Computed values

With HSE06 hybrid DFT, we obtain for NdSBr (P2_1/c, No. 14) a net magnetization of 1.00 μ_B/atom.
With r2SCAN meta-GGA, we obtain for NbTaSrBa3O9 (P3m1, No. 156) (remark: doubtful: the cell and its end members may not have kept one structure) an alloy formation enthalpy from the P-3m1 parent compounds Ba3SrNb2O9 and Ba3SrTa2O9 of -0.253 meV per atom.
Calculations on fluorite PuO2 with v2-sregTM (remark: doubtful) yield a density of states within about 0.4 eV of the Fermi energy of 0.795 states/eV per atom and a spin polarization around the Fermi energy of 100 %.
Calculations on CoPSe(100) surface (Pca2_1, No. 29) (film thickness 11.0 Å) with GGA-PBEsol yield an E_vac − E_VBM of 4.98 eV.
With r2SCAN meta-GGA, we obtain for a neutral niobium vacancy (V_Nb) (site 1 of 2) in WNb2TaP4 (Pmm2, No. 25) (32-atom host supercell) an average outward movement of the atoms coordinating the defect site of -0.056 Å and a maximum atomic displacement in the host lattice of 0.118 Å.
With r2SCAN meta-GGA, we obtain for antimony incorporated on the silicon sublattice (Sb_Si) (next to 3 Co, 5 Hf and 1 Si) in CoHf3Si3 (C2/m, No. 12) (8.33% Sb substitution) (remark: doubtful: the average over energy may be far from the value at the Fermi level itself, and can even change the other way) a density of states within about 0.4 eV of the Fermi energy of 0.494 states/eV per atom.
With AM05, we obtain for Ta3KRb2O9 (P3m1, No. 156) an electron effective mass m* of 0.44 m_0.
With r2SCAN+D4, we obtain for sulfur incorporated on the oxygen sublattice (S_O) in CuLi2O2 (C2/m, No. 12) (1 in every 12 substituted) (remark: doubtful: it includes the strain energy of another functional's geometry) an energy of substitution of 2.70 eV.
With r2SCAN meta-GGA, we obtain for a neutral H interstitial in Ta2NbMoB4 (Amm2) (24-atom cell) a maximum atomic displacement in the host lattice of 0.042 Å.
With r2SCAN meta-GGA, we obtain for Fe substituting for Ni (site 2 of 3) in NiAl (P3m1) (16.7% Fe) a unit-cell parameter a of 2.714 Å, a cell parameter along the c axis of 11.84 Å, a ⟨d⟩ from the doped site to its 12 NNs of 2.626 Å and a ΔV/V (per-atom volumes) of 1.163 %.
With WC, we obtain for a neutral O vacancy (site 3 of 6) in MgZnSn3O8 (Cm) (26-atom cell, from the pure elements) (remark: doubtful: it includes the strain energy of another functional's geometry) a ΔEf of 3.50 eV.
Calculations on InCuLu(10-10) surface (P-62m, No. 189) (film thickness 18.9 Å) with r2SCAN+D3(BJ)-ATM yield a work function φ of 3.61 eV.
Calculations on indium incorporated on the vanadium sublattice (In_V) in scheelite-type VYO4 (1 in every 4 substituted) with SCAN+rVV10 (remark: doubtful: it includes the strain energy of another functional's geometry) yield an energy of substitution of 7.92 eV.
With HISS+SOC, we obtain for gold incorporated on the cobalt sublattice (Au_Co) (site 2 of 2) in Co3RuSi8 (Fmmm, No. 69) (1 in every 6 substituted) a density of states within about 0.4 eV of the Fermi energy of 0.219 states/eV per atom.
With GGA-PBEsol, we obtain for Ba3SrBi2S (Immm) (remark: doubtful) a harmonic mean of the directional hole effective masses of 0.425 m_0.
Calculations on In2Ag2S3O (Pm, No. 6) with GGA-PBEsol yield a formation energy per atom of -0.53 eV per atom.